Simulation summary

Cs2SrPbF6 (space group Fm-3m, #225) by PET-MAD-S 1.6 (machine-learned potential) (remark: doubtful: the cell and its end members may not have kept one structure) -> ΔH_mix relative to CsSrF3 (Pm-3m) and CsPbF3 (Pm-3m) 5.077 meV per atom